Computed values

PBEsol run on BaCaS2O8 [R-3] finished: energy of formation = -2.31 eV per atom
MACE-MPA-0 (machine-learned potential) run on TaW4N5 [Amm2] finished: energy of formation = -0.41 eV per atom
PBEsol run on Co2WSi3 [P-4m2] finished: energy of formation = -0.44 eV per atom
r2SCAN run on Ga3Ir2NiTi3 [No. 189] finished: energy of formation = -0.81 eV per atom